La2NiRuO6 (P21/c) | r2SCAN | net magnetic moment 0.00 μB/atom
cubic Y₂O₃ (No. 206), N-Hf pair (N_O–Hf_Y) | HSE06 (remark: Hf_Y–N_O(+5) may not be converged) | binding energy (positive if they attract) (Hf_Y(+1) + N_O(+4) → Hf_Y–N_O(+5)) -0.93 eV